DFT results

low-density amorphous structure of InGaZnO4 at 5.53 grams per cubic centimetre, O atom (bonded to 1 Ga and 3 Zn; 3.12 Å from the defect) at interstitial H (charge -1; as a hydroxyl; nearest metals Zn at 2.4 Å, Zn at 2.5 Å, Zn at 2.7 Å, In at 3.2 Å and Ga at 3.3 Å)
functional: DFT (r2SCAN)
remark: such values missed their lab check; a learned potential made the glass; it may ionize in a larger cell; metals trap two of the electrons, and in HSE06 such forms are almost never as stable as charge +1; includes a lasting rearrangement of the glass
nuclear quadrupole coupling constant C_Q of ¹⁷O: 2.10 MHz
quadrupolar asymmetry parameter ηQ: 0.47

(0001)-oriented wurtzite Al0.75Sc0.25N between short-circuited tantalum-terminated TaC(111) electrodes, 8 cation layers thick, ordered alloy with minority cations in zigzag chains, rock-salt TaC strained to match the film, abrupt interfaces, single domain
functional: RPBE on r2SCAN+rVV10 geometries
remark: the same calculation in r2SCAN+rVV10 missed its lab check; includes any change in the interface's bonding
n-type SBH difference between polarization states (away from minus toward the electrode): 0.83 eV

aqueous-phase reaction between H2O2 and Si(OH)3(SnH3) forming H2O and Si(OH)3(OSnH3), 1 molar in pure water, molecules treated as undissociated, explicit solvent omitted
functional: DLPNO-CCSD(T)/CBS//B3LYP-D4 plus ωB97M-V/SMD solvation
remark: checked against only a few measurements
G(products) − G(reactants) at 25 °C: -482.7 kJ mol⁻¹

amorphous Si36O75H6 cell representing SiO2 with one OH per six silicon atoms, one H2O molecule, guest stationary in the most stable position of one cell, its centre 2.56 Å from the nearest atom of the empty glass, nearest guest–host pair O–H at 1.72 Å
functional: r2SCAN+rVV10
remark: the glass is a bond-switching model
QTAIM charge of the molecule: 0.01 e
maximum bond length in the molecule: 0.974 Å
maximum displacement d_max of any glass atom: 1.04 Å
E_strain (glass): 0.18 eV

the gas-phase reaction AlHF2 → AlF2 + H
functional: PBE0-D3(BJ)
remark: not checked against measurements
bond dissociation enthalpy at 298 K: 339.2 kJ mol⁻¹
ΔS_rxn at 298 K and 1 bar: 115 J/(mol K)

wurtzite AlN with Zn on 33.3% of the cation sites and Ta on 16.7% of the cation sites, stress-free, one quasi-random Al24Zn16Ta8N48 cell
functional: r2SCAN+rVV10
effective coordination number (ECN) of N: 3.8
mean bond length around N: 1.939 Å

Mo2C in Pbcn, vacancy-mediated migration of Cu, replacing molybdenum, paired with a molybdenum vacancy, with a < c < b
functional: PBEsol on r2SCAN geometries
remark: the same calculation in r2SCAN missed its lab check
extrinsic diffusion activation energy (fixed vacancy concentration): 2.60 eV

an isolated pair of neutral C and Sn atoms, lowest electronic state found, spin-unrestricted
functional: scalar-relativistic r2SCAN
twice the total spin projection (2S_z) at 1 Å: 0.00
twice the total spin projection (2S_z) at 1.1 Å: 0.00
twice the total spin projection (2S_z) at 1.2 Å: 0.00
twice the total spin projection (2S_z) at 1.3 Å: 0.00
twice the total spin projection (2S_z) at 1.4 Å: 0.00
twice the total spin projection (2S_z) at 1.5 Å: 0.00

an isolated pair of neutral Te and I atoms, lowest electronic state found, classical scattering by the repulsive part of the potential, by centre-of-mass energy
functional: scalar-relativistic CCSD(T)
remark: not checked against measurements
momentum-transfer cross section at 100 eV: 6.14 Å²
momentum-transfer cross section at 300 eV: 3.87 Å²

monoclinic HfO2, Ni atom occupying a Hf lattice site, ground-state structure at each charge state q
functional: DFT (r2SCAN)
remark: the spin is unsure; not checked against measurements
relaxation volume in charge state 0: -1.2 Å^3

amorphous oxide of In and Zn in the atomic ratio 5:1, O atom (neighbours Zn at 1.97 Å (which has 4 O), In at 2.15 Å (5 O), In at 2.19 Å (5 O), In at 2.34 Å (6 O); 2.63 Å from the defect) at an O vacancy holding two H (charge +1; as two H on metals; the missing O was bonded to 4 In and 1 Zn; nearest metals Zn at 1.9 Å, In at 2.4 Å, In at 2.6 Å, In at 2.8 Å and In at 2.8 Å)
functional: DFT (r2SCAN)
remark: a learned potential made the glass; the structure isn't a minimum in HSE06; this form is never the stable one in HSE06
s-projected atomic spin population (PAW sphere): 0.002 electrons
p contribution to the atom's net spin in its projector augmented-wave (PAW) sphere: 0.056 electrons

the reaction MoH* → Mo* + H* on Mo(110)
functional: rev-vdW-DF2
dTS(Mo-H), breaking bond: 2.65 Å
transition-state imaginary-mode wavenumber with immobile slab atoms, sign dropped: 285 cm-1
transition-state net Bader charge of the adsorbate: -0.45 e
zero-point energy correction to the forward activation energy: -0.03 eV

MFM capacitor at V = 0 (film: Pca21 Hf0.5Zr0.5O2 (001), both electrodes: W (110)), 8 cation planes thick, ordered alloy, bcc W strained to fit the film, abrupt single-domain model, polarization counted from cubic fluorite, with Ti in place of all the outermost cations at its top interface, polarized away from the top interface, at the interface that the polarization points toward
functional: r2SCAN+rVV10
remark: not checked against measurements
2D density of Hf(film)···W(electrode) close contacts: 15.1 per nm²
smallest interatomic separation between film-side Hf and electrode-side W: 2.85 Å
average Hf(film)–W(electrode) contact distance: 3.30 Å

amorphous Ga-Zn oxide (Ga:Zn = 1:2), O atom (bonded to 4 Zn; 3.74 Å from the defect) at an O vacancy holding one H (charge +1; as H on metal; the missing O was bonded to 2 Ga and 1 Zn; nearest metals Ga at 1.7 Å, Zn at 2.9 Å, Ga at 3.0 Å, Zn at 3.4 Å and Zn at 3.4 Å)
functional: DFT (r2SCAN)
remark: not checked against measurements; a learned potential made the glass; without the cell's charged background, about 0.2 eV higher per unit of positive charge; with the core hole its sign may differ
initial-state ΔBE(O 1s) vs. the O mean in the defect-free film: -0.28 eV
defect-induced initial-state shift in the O 1s binding energy of the same atom: -0.08 eV

Al3Sc in Pm-3m, Ga on Sc's site at the coherent twin boundary on (111), a mirror twin
functional: r2SCAN (VASP)
defect relaxation volume away from the fault, in the bulk-like region: 1.4 Å^3

bulk LiF in Fm-3m, etch reaction LiF(s) + HBr(g) → LiBr(g) + HF(g)
functional: HSE06-D3(BJ)//r2SCAN+rVV10
remark: only r2SCAN+rVV10 has a lab check's verdict
overall ΔE per removed atom: 2.57 eV

bare, unpassivated NiSi(010) (space group No. 62, Pnma setting, b shortest), surface Si atom (bonded to 4 Ni and Si, and to Si of the adsorbate; 0.1 Å above the adsorbate-free surface's top heavy atom) beside reacted SiHCl3 (split into Cl2HSi (on Ni and Si) and Cl (on Si)), adsorption density 0.89 nm⁻²
functional: RPBE ΔSCF on r2SCAN+rVV10 geometries
remark: its lab check passed, but had no case like this; the thin slab distorts; the surface is metastable, as it has a lower form; other products may be lower
binding energy Eb of the silicon 2p3/2 level with respect to the Fermi energy after calibration to one experimental line: 99.29 eV
EB(Si 2p3/2) − EB(substrate Si 2p3/2): -0.38 eV

amorphous multicomponent oxide with In, Ga and Zn cations in a mole ratio of 1:3:2, H atom (neighbours Zn at 1.60 Å (which has 4 O); nearest O at 2.52 and 2.56 Å) with the most spin in its sphere at interstitial H (charge 0; as H on metal; nearest metals Zn at 1.6 Å, Ga at 2.5 Å, Zn at 2.8 Å, Ga at 3.0 Å and In at 3.2 Å)
functional: DFT (r2SCAN)
remark: a learned potential made the glass; the structure isn't a minimum in HSE06; this form is never the stable one in HSE06
isotropic part of the ¹H hyperfine tensor: 801 MHz
smallest-magnitude principal value of the ¹H hyperfine tensor: 800 MHz
A_mid(¹H) (hyperfine principal value of intermediate magnitude): 801 MHz
principal value of A(¹H) with the largest magnitude: 803 MHz

MgO in Fm-3m, slip by 1/2[1-10] on (110), under 3% tensile strain along the plane's normal, counting the work against that constant stress
functional: HSE06 on r2SCAN geometries
remark: not checked against measurements
unstable stacking energy, atoms relaxed only perpendicular to the fault plane: 748 mJ/m²

MFM capacitor at 0 V (ferroelectric: tetragonal P4mm PbTiO3 (001), both electrodes: Pt (001)), 9 cation planes thick, ending in TiO2, fcc Pt strained to fit the film, abrupt single-domain model, planes counted from the interface that the polarization points away from
functional: r2SCAN+rVV10
remark: not checked against measurements
layer-averaged cation Bader charge (cation layer 1): 2.23 e
layer-averaged cation Bader charge (cation layer 2): 1.44 e
layer-averaged cation Bader charge (cation layer 3): 2.30 e
layer-averaged cation Bader charge (cation layer 4): 1.43 e
layer-averaged cation Bader charge (cation layer 5): 2.30 e
layer-averaged cation Bader charge (cation layer 6): 1.43 e

clean Ru(0001), (cyclopentadienyl)tris(dimethylamido)hafnium adsorbed on a full inhibitor layer of benzotriazole (bound by benzotriazole → C6H5N3*; 1.9 per nm²), less one molecule per cell,, cell footprint 1.57 nm²
functional: transition-state theory on rev-vdW-DF2//r2SCAN+rVV10
remark: not checked against measurements; with estimated vibrations
Arrhenius activation energy Ea,des for desorption of the intact molecule, T = 250 °C: 1.28 eV
log10 of the rate constant for non-dissociative desorption in s⁻¹ at 150 °C: 8.6
log10 of the rate constant for non-dissociative desorption in s⁻¹ at 250 °C: 11.5

transition state for the gas-phase abstraction reaction TiF4 + SiH3 → TiF3 + SiH3F, doublet pathway
functional: ωB97X-D3(BJ)
absolute value of the imaginary frequency: 211 cm-1
Ti–Si distance for the extra bond between the two reactants: 2.74 Å
bond order (Mayer) of the additional Ti···Si bonding interaction between the reactants: 0.49
q_Hirshfeld (first reactant fragment): -0.20 e
net spin population (α − β) on the first reactant moiety: 0.52

production of OAc⁻ plus Ir(OAc) by dissociative attachment of a free electron to vapor-phase Ir(OAc)2
functional: PBE0-D3(BJ)//ωB97X-D3(BJ)
remark: not checked against measurements; a ground state's spin is unsure
thermochemical threshold at 0 K: 1.95 eV

beta-Si3N4 in P63/m, B on Si's site next to P on Si's site, charge -1, spin 1/2, about C1 symmetry, nucleus: Si with 4 N at 1.72 to 1.74 Å, 3.15 Å from the atom with the most spin
functional: hybrid DFT (HSE06)
remark: this charge is never the stable one; the isotropic part lacks core polarization
²⁹Si HFC Axx (principal value of smallest magnitude): -83.7 MHz
median-magnitude eigenvalue of A(²⁹Si): -84.1 MHz
²⁹Si principal hyperfine coupling constant of largest magnitude: -98.5 MHz

4H-SiC in P63mc, Fe on Si's site, 4H polytype, charge +1, spin 3/2, on the hexagonal site of Si, about C3v symmetry, nucleus: Si with 4 C at 1.87 to 1.89 Å, 3.13 Å from the atom with the most spin, mean of 3 alike
functional: hybrid DFT (HSE06)
remark: the ground state is unsure; the isotropic part lacks core polarization
²⁹Si a_iso: -11.8 MHz
silicon-29 dipolar hyperfine coupling constant (A∥ − A_iso)/2: -1.26 MHz

the transition state of the gas-phase oxidative addition Co(CO)3 + HI → CoHI(CO)3, doublet path
functional: ωB97X-D3(BJ)
absolute value of the imaginary frequency: 412 cm-1
q_Hirshfeld (first reactant fragment): -0.14 e
net spin population (α − β) on the first reactant moiety: 0.99

aqueous equilibrium [Co(H2O)6]³⁺ + C6H5O7³⁻ ⇌ [Co(C6H5O7)(H2O)3] + 3 H2O, ligand, in any protonation state: citrate
functional: r2SCAN-D4/SMD//B3LYP-D4 with no outer waters
remark: the same calculation in ωB97M-V/SMD missed its lab check; the method's mean absolute error on like measurements is 8.8 log units
common logarithm of the equilibrium binding constant at 25 °C: 48.8

wurtzite GaN in P63mc, Ir interstitial, total magnetic moment 1 μB for q = 0 and 0 μB for q = -1
functional: hybrid DFT (HSE06)
ΔQ in the one-dimensional configuration coordinate diagram (0/-1): 1.27 amu^½ Å
max. atomic displacement, 0/-1: 0.13 Å

interstitial O in amorphous In-Ga oxide (In:Ga = 2:1), charge -2, as an oxide ion, with O bonded to In at 2.06 Å, In at 2.10 Å, In at 2.11 Å
functional: DFT (r2SCAN)
remark: a learned potential made the glass
wavenumber of the highest harmonic normal mode of the defect in a frozen host: 574 cm-1
net Bader charge of that oxygen atom: -1.27 e

ZB GaAs, Si atom occupying an As lattice site, charge state -1, free-carrier scattering neglected, defect concentration 1 × 10²⁰ cm⁻³, T = 300 K, RTA
functional: HSE06 (partly with r2SCAN force constants) + T-matrix and Boltzmann transport
remark: the same calculation in r2SCAN missed its lab check on dopants that give free carriers; the defect's scattering is probably a little low
cut-off frequency below which phonon modes account for 50% of the lattice heat conduction: 1.7 THz
cutoff phonon mean free path for 50% accumulation of κ_lat: 250 nm

Zr5AgPb3 in P63/mcm, r2SCAN structure
functional: HSE06 + Boltzmann transport with a constant mean free path
remark: the same calculation in r2SCAN missed its lab check; the mean Hall coefficient's sign depends on the scattering that is assumed; so anisotropic that a polycrystal's value can lie far from the mean
ordinary Hall coefficient R0 at 295 K in a weak field parallel to a (negative for electron-like carriers): 0.365 ×10⁻¹⁰ m³/C
initial slope dρ_H/dB of the ordinary Hall resistivity at 295 K for B ∥ c (negative if electron-like): 0.212 ×10⁻¹⁰ m³/C
295 K ordinary Hall coeff. (low field, avg. over directions, − for electrons, + for holes): 0.314 ×10⁻¹⁰ m³/C

GaP in P63mc, I3 (T2) stacking fault on (0001)
functional: PBEsol on r2SCAN geometries
remark: not checked against measurements
planar fault energy: -49.0 mJ/m²